Calculated properties

At the SevenNet-l3i5 (machine-learned potential) level, TiAu2In (P4/mmm) (remark: doubtful: it relaxed to a cell whose proportions differ from the given one's by over 8%) shows a B_0 of 113 GPa. At the PBEsol level, Mn4Co3Pd (P4/mmm) shows a net magnetic moment μ of 2.12 μB/atom.